Calculated properties

## CaBeBCN (space group Fmmm)
TASK results
computed excess of the least direct gap over the band gap in TASK: 0.78 eV